Task: estimate the PBE0 result for In incorporated on the Mg sublattice (site 2 of 4) in rhombohedral Mg7ZnO8 in R-3m, no. 166 (In doping level: 14.3%).
Answer: calculated HOMO-LUMO energy gap ΔEHL 0.000 eV